Calculated properties

r²SCAN+rVV10 run on Fm-3m CaO(100) on C2/c Ta2O5(100) finished: W_sep = 1.05 J m⁻², minimum distance across the interface d_min = 1.97 Å, interface dipole potential step ΔV = -2.63 eV
r²SCAN+rVV10 run on Ta3AlC2(0001) on NiSi2(110) finished: W_sep = 4.41 J m⁻², minimum distance across the interface d_min = 2.54 Å, contact potential difference Φ(Ta3AlC2) − Φ(NiSi2) = 0.341 eV
r²SCAN+rVV10 run on ScAlN2(010) [wurtzite (10-10)] on Ba2CaWO6(112) finished: W_sep = 1.89 J m⁻², minimum distance across the interface d_min = 1.99 Å, interface dipole potential step ΔV = -0.0552 eV
r²SCAN+rVV10 run on ZrNi3(0001) on Ta(111) finished: W_sep = 4.27 J m⁻², minimum distance across the interface d_min = 2.41 Å, contact potential difference Φ(ZrNi3) − Φ(Ta) = 0.742 eV
r²SCAN+rVV10 run on CdZnTe2(112) [zincblende (110)] on RbTbS2(10-14) finished: W_sep = 0.421 J m⁻², minimum distance across the interface d_min = 2.58 Å, interface dipole potential step ΔV = 1.17 eV
r²SCAN+rVV10 run on Na3As(0001) on MoSe2(0001) finished: W_sep = 0.397 J m⁻², minimum distance across the interface d_min = 2.96 Å, interface dipole potential step ΔV = -1.55 eV
r²SCAN+rVV10 run on R-3c Ga2O3(01-12) on Ibam Ba2ZnBi2(010) finished: W_sep = 1.18 J m⁻², minimum distance across the interface d_min = 2.58 Å, interface dipole potential step ΔV = 1.44 eV
r²SCAN+rVV10 run on TaN(10-11) [P-6m2] on CdSiAs2(110) (remark: this method failed a lab check: work of separation) finished: W_sep = 2.79 J m⁻²
r²SCAN+rVV10 run on Al(111) on NbRh3(111) finished: W_sep = 4.92 J m⁻², minimum distance across the interface d_min = 2.51 Å, contact potential difference Φ(Al) − Φ(NbRh3) = -0.981 eV
r²SCAN+rVV10 run on I4/mmm TiH2(112) on Fm-3m TiC(100) finished: W_sep = 2.98 J m⁻², minimum distance across the interface d_min = 2.05 Å, contact potential difference Φ(TiH2) − Φ(TiC) = -1.20 eV
r²SCAN+rVV10 run on BeTe(110) on tetragonal BaTiO3(110), lattice match 3 finished: W_sep = 1.09 J m⁻², minimum distance across the interface d_min = 1.53 Å, interface dipole potential step ΔV = 1.56 eV
r²SCAN+rVV10 run on BaNb4O6(001) on bcc W(100) finished: W_sep = 2.71 J m⁻², minimum distance across the interface d_min = 2.09 Å, contact potential difference Φ(BaNb4O6) − Φ(W) = -1.11 eV
r²SCAN+rVV10 run on RuIn3(101) on P2O5(100) finished: W_sep = 0.187 J m⁻², minimum distance across the interface d_min = 2.81 Å, interface dipole potential step ΔV = -0.0416 eV
r²SCAN+rVV10 run on InGaP2(100) [zincblende (110)] on CaF2(110) finished: W_sep = 0.797 J m⁻², minimum distance across the interface d_min = 2.29 Å, interface dipole potential step ΔV = 2.15 eV
r²SCAN+rVV10 run on Pnma IrGe(011) on P63/mmc Ru(0001), fit 2 finished: W_sep = 3.53 J m⁻², minimum distance across the interface d_min = 2.34 Å, contact potential difference Φ(IrGe) − Φ(Ru) = -0.326 eV
r²SCAN+rVV10 run on Sr2B2O5(001) on AlP(110) finished: W_sep = 1.66 J m⁻², minimum distance across the interface d_min = 1.87 Å, interface dipole potential step ΔV = -3.90 eV
r²SCAN+rVV10 run on PtSi(011) on BaAg5(0001), lattice match 3 finished: W_sep = 2.09 J m⁻², minimum distance across the interface d_min = 2.53 Å, contact potential difference Φ(PtSi) − Φ(BaAg5) = 2.02 eV
r²SCAN+rVV10 run on P3121 BaZnO2(10-10) on Pna21 BeSiN2(100) finished: W_sep = 2.65 J m⁻², minimum distance across the interface d_min = 1.62 Å, interface dipole potential step ΔV = -2.64 eV
r²SCAN+rVV10 run on ScGe(001) on Ba3In2O6(001) (remark: this method failed a lab check: work of separation) finished: W_sep = 1.40 J m⁻²
r²SCAN+rVV10 run on ThCu2P2(0001) on Bi2Te3(0001) finished: W_sep = 0.577 J m⁻², minimum distance across the interface d_min = 2.74 Å, interface dipole potential step ΔV = -0.0463 eV
r²SCAN+rVV10 run on Al(100) on Ca2GeO4(100) (remark: this method failed a lab check: work of separation) finished: W_sep = 0.814 J m⁻²
r²SCAN+rVV10 run on Fm-3m Ag(111) on P-3m1 BaMg2As2(10-11), fit 3 (remark: this method failed a lab check: work of separation) finished: W_sep = 0.934 J m⁻²
r²SCAN+rVV10 run on triclinic HfZrO4(001) [baddeleyite (001)] on tetragonal ZrO2(001) finished: W_sep = 3.39 J m⁻², minimum distance across the interface d_min = 2.14 Å, interface dipole potential step ΔV = 0.0893 eV
r²SCAN+rVV10 run on Ag(111) on SrO-ended SrTiO3(001) (cubic perovskite structure) (remark: this method failed a lab check: a work of adhesion's change between two substrates) finished: W_sep = 0.670 J m⁻², work of adhesion W_ad (at most 2γ_metal) = 0.670 J m⁻², wetting angle θ = 117 deg